First-principles data

At the DFT (PBE) level, Li2CdSiO4 in C2221 (+1.5% uniaxial strain along [001]) shows a maximum first-shell bond length around cadmium of 2.236 Å and an avg. transverse strain ε_T of -0.509 %.

At the PBE+D3(BJ) level, Sn5CdO6 in Pmm2 (-0.5% biaxial strain in the (001) plane) shows a maximum first-shell bond length around cadmium of 2.364 Å and a relative change in the (001) interplanar spacing of 0.228 %.

At the r2SCAN meta-GGA level, Cd2Mg2S3Te in Pmmm shows a maximum first-shell bond length around cadmium of 2.897 Å.

At the DFT (PBE) level, Y2CdZrO6 in P21/c (-1.5% uniaxial strain along [100]) shows a maximum first-shell bond length around cadmium of 2.218 Å and an avg. transverse strain ε_T of 0.361 %.

At the DFT (PBEsol) level, Cd3Hg3SeTe5 in Cm (+2% uniaxial strain along [100]) shows a maximum first-shell bond length around cadmium of 2.840 Å and an avg. transverse strain ε_T of -0.682 %.

At the r2SCAN meta-GGA level, Cd2TeSe in Cm (+1.5% uniaxial strain along [010]) shows a maximum first-shell bond length around cadmium of 2.832 Å and an avg. transverse strain ε_T of -0.549 %.

According to DFT (PBE), Cd4ZnTe5 in Imm2 has a maximum first-shell bond length around cadmium of 2.866 Å.

According to DFT (PBEsol), FeCd13 in C2/m (-3% uniaxial strain along [010]) has a maximum first-shell bond length around cadmium of 3.630 Å and an avg. transverse strain ε_T of 1.314 %.